DFT results

[r²SCAN] orthorhombic RuAsS (Fdd2): mass density = 7.08 g cm⁻³, formation energy with respect to competing phases = 15 meV/atom, cohesion energy = 4.62 eV/atom [expt.: RuAsS (ruarsite, P21/c): density = 7.08 g/cm³]
[r2SCAN+rVV10] Li2Ti2WOF14 (I41/a): mass density = 3.81 g cm⁻³, formation energy with respect to competing phases = 15 meV/atom, cohesion energy = 5.17 eV/atom
[r²SCAN] hexagonal Na2Te (P6_3/mmc): mass density = 3.46 g cm⁻³, formation energy with respect to competing phases = 72 meV/atom, cohesion energy = 2.53 eV/atom [expt.: Na2Te (Fm-3m): density = 2.9 g/cm³, cohesive energy = 2.52 eV per atom (heats of formation)]
[r2SCAN+rVV10] orthorhombic GaI (Pnma): mass density = 5.21 g cm⁻³, formation energy with respect to competing phases = 69 meV/atom, cohesion energy = 2.54 eV/atom
[r²SCAN] tetragonal NiMg2H4 (P-42m): mass density = 2.89 g cm⁻³, formation energy with respect to competing phases = 123 meV/atom, cohesion energy = 2.66 eV/atom, DOS at E_F = 0.15 per eV per atom [expt.: NiMg2H4 (C2/c): density = 2.685 g/cm³]
[r2SCAN+rVV10] orthorhombic Bi2HfCs2 (Ibam): mass density = 6.00 g cm⁻³, formation energy with respect to competing phases = -8 meV/atom, cohesion energy = 3.13 eV/atom
[r²SCAN] trigonal Er2O2CN2 (P-3m1): mass density = 7.19 g cm⁻³, formation energy with respect to competing phases = -65 meV/atom
[r²SCAN] orthorhombic Fe2ScLiGe2 (Pmn2_1): mass density = 5.35 g cm⁻³, formation energy with respect to competing phases = 94 meV/atom, cohesion energy = 4.11 eV/atom, DOS at E_F = 0.34 per eV per atom
[r2SCAN+rVV10] cubic Rb2SbCl6 (Fm-3m): mass density = 3.31 g cm⁻³, formation energy with respect to competing phases = -10 meV/atom, cohesion energy = 3.02 eV/atom, DOS at E_F = 0.38 per eV per atom
[r²SCAN] monoclinic LiS4 (C2): mass density = 1.74 g cm⁻³, formation energy with respect to competing phases = 69 meV/atom, cohesion energy = 3.06 eV/atom
[r2SCAN+U] K3FeBrF5 (P4/m): mass density = 2.95 g cm⁻³, formation energy with respect to competing phases = 169 meV/atom
[r²SCAN] tetragonal TaRhO4 (I4_1md): mass density = 8.58 g cm⁻³, cohesion energy = 6.31 eV/atom
[r2SCAN+rVV10] monoclinic Pd2SeS2Cl (C2/m): mass density = 5.36 g cm⁻³, formation energy with respect to competing phases = 38 meV/atom, cohesion energy = 3.59 eV/atom
[r2SCAN+U+rVV10] monoclinic TiCuBr4 (P2_1): mass density = 4.70 g cm⁻³, formation energy with respect to competing phases = 53 meV/atom
[r2SCAN+rVV10] Ba2MgAs2O6 (R-3m): mass density = 5.50 g cm⁻³, formation energy with respect to competing phases = 72 meV/atom, cohesion energy = 5.11 eV/atom
[r²SCAN] cubic Ni7O8 (Fm-3m): mass density = 6.36 g cm⁻³, cohesion energy = 4.84 eV/atom
[r²SCAN] elpasolite AlNaRb2F6 (Fm-3m): mass density = 3.93 g cm⁻³, cohesion energy = 4.60 eV/atom
[GGA-PBE] rhombohedral BiTlSe2 (R-3m): mass density = 7.18 g cm⁻³, formation energy with respect to competing phases = 75 meV/atom, cohesion energy = 2.82 eV/atom
[r2SCAN+U] monoclinic FeRuP2O8 (C2/m): mass density = 4.24 g cm⁻³, formation energy with respect to competing phases = 19 meV/atom
[r²SCAN] Mn5SiC (Cmcm): mass density = 6.69 g cm⁻³, formation energy with respect to competing phases = 11 meV/atom, cohesion energy = 4.24 eV/atom, DOS at E_F = 0.56 per eV per atom [expt.: Mn5SiC (Cmc21): density = 6.67 g/cm³ (X-ray density, X-ray diffraction)]
[GGA-PBE] tetragonal AlMnSi (P4/nmm): mass density = 4.97 g cm⁻³, cohesion energy = 4.36 eV/atom
[r²SCAN] monoclinic Zr2HfO6 (P2_1/c): mass density = 7.35 g cm⁻³, formation energy with respect to competing phases = 73 meV/atom, cohesion energy = 7.55 eV/atom
[r2SCAN+U] rhombohedral V4Cs3F12 (R3m): mass density = 4.31 g cm⁻³, formation energy with respect to competing phases = 60 meV/atom
[r2SCAN+rVV10] orthorhombic InBeAsTe (Pmn2_1): mass density = 5.39 g cm⁻³, formation energy with respect to competing phases = 10 meV/atom, cohesion energy = 3.43 eV/atom
[r2SCAN+rVV10] tetragonal Zn2KSb2 (I4/mmm): mass density = 5.08 g cm⁻³, formation energy with respect to competing phases = 7 meV/atom, cohesion energy = 2.29 eV/atom, DOS at E_F = 0.20 per eV per atom
[r2SCAN+U] monoclinic NiCaLiF6 (C2/c): mass density = 3.41 g cm⁻³, formation energy with respect to competing phases = 10 meV/atom
[r2SCAN+D4] monoclinic SBrF8As (P2_1): mass density = 3.14 g cm⁻³, formation energy with respect to competing phases = 31 meV/atom
[r2SCAN+U] trigonal Fe2AgNaO4 (P-3m1): mass density = 5.51 g cm⁻³, formation energy with respect to competing phases = -1 meV/atom
[r2SCAN+U] monoclinic MnK2O4 (C2/m): mass density = 2.83 g cm⁻³, formation energy with respect to competing phases = 12 meV/atom [expt.: MnK2O4 (Pnma): density = 2.8 g/cm³ (296 K)]
[r2SCAN+rVV10] trigonal CuCaI3 (P-3m1): mass density = 4.70 g cm⁻³, formation energy with respect to competing phases = 26 meV/atom, cohesion energy = 3.30 eV/atom
[r2SCAN+rVV10] Ca2TlN (Cmcm): mass density = 5.69 g cm⁻³, formation energy with respect to competing phases = -23 meV/atom, cohesion energy = 3.73 eV/atom, DOS at E_F = 0.30 per eV per atom
[r²SCAN] tetragonal KI3 (P4/mmm): mass density = 3.47 g cm⁻³, formation energy with respect to competing phases = 40 meV/atom, cohesion energy = 1.99 eV/atom